DFT results

* Cu2Pt2AsPS4 [Cm], under 8 GPa pressure: r²SCAN distance from Cu to its farthest first-shell neighbor 2.235 angstrom, ΔV/V -5.479 %